Formula, Symmetry, Functional, Result
CaNiBN, #129, DFT (PBEsol), room-temperature resistivity 41.7 μΩ·cm
ThNI, #129, DD-r²SCANH with spin-orbit coupling, calculated VBM–CBM gap 3.98 eV
Y₂GeI₂, #164, r²SCAN+rVV10, magnetic moment per atom 0.00 Bohr magnetons per atom
RbBaBi, #62, HSE06 hybrid DFT, calculated minimum direct energy gap 1.12 eV; volumetric mass density 4.95 g/cm^3; signed distance to the hull of all other phases (positive above) -44 meV atom⁻¹
NaLi5Sn2, P4/mmm, r2SCAN meta-GGA, magnetic moment per atom 0.00 Bohr magnetons per atom
DyPdGa, #62, r2SCAN meta-GGA, enthalpy of formation -0.96 eV/atom
PdSi3P4, I-42m, r²SCAN+rVV10, enthalpy of formation -0.25 eV/atom
CaPtGe, #109, DFT (PBEsol), "ρel-ph (T = 300 K, lowest-resistivity direction) 80.44 μΩ·cm; electrical resistivity anisotropy ratio (max/min) 1.15; resistivity due to phonon scattering at 77 K, calculated with Ziman's formula 17.26 μΩ·cm; phonon-limited temperature coefficient of resistivity α (300 K) 0.35 % per K; Drude relaxation time at 300 K 6.1 fs; DFT-PBEsol intraband plasma frequency 3.08 eV"
IrCd₄, #229, r2SCAN meta-GGA, average volume per atom 24.1 Å³/atom
CdHSCl, #31, time-dependent LDA, main EELS peak energy (TDDFT) 18.8 eV
CsZrSCl₇, #1, r²SCAN+rVV10, enthalpy of formation -1.66 eV/atom
CaPd₂Cd₂, #139, r2SCAN meta-GGA, average volume per atom 21.6 Å³/atom